Calculations on F on O's site next to Ti on Hf's site in HfO2 in Pca21 (charge 0, spin 1/2, on the O site with 3 Hf at a mean 2.10 Å, about C1 symmetry, nucleus: Hf with 7 O at 2.04 to 2.23 Å, 3.33 Å from the atom with the most spin) with HSE06 (remark: hardly checked against measurements for such a metal; the electron may be partly the host's own; the isotropic part lacks core polarization) yield a smallest-magnitude principal value of the ¹⁷⁷Hf hyperfine tensor of 10.0 MHz, a ¹⁷⁷Hf principal hyperfine coupling constant (middle by magnitude) of 10.6 MHz and a hafnium-177 hyperfine interaction tensor eigenvalue farthest from zero of 10.9 MHz.